{"compound": "TiMo₄", "space_group": "R3̄m, No. 166", "system": "(101̄1)-oriented surface, 11.0 Å slab", "method": "r2SCAN+rVV10", "surface energy [J/m2]": 3.7}